First-principles data

Calculations on Nb interface diffusion at the Ru(0001) ∥ TiN(111) CSL interface (Ti termination) (matched at 16:13 surface cells, rotated by 13.9°, TiN strained by 0.3% and 0.3%) with r2SCAN (remark: this method missed its lab check; an idealized interface) yield an activation energy for migration of the Nb–vacancy pair on Ru sites along [2-1-10] of 2.58 eV and an activation energy for migration of the Nb–vacancy pair on Ru sites along [01-10] of 2.58 eV.